First-principles data

Compound, Space group, Functional, Result
CuBC4N4, P-43m, r2SCAN+rVV10, average volume per atom 15 A^3/atom
CoCs3S3, C2/m, DFT-r2SCAN, formation energy -1.1 eV atom⁻¹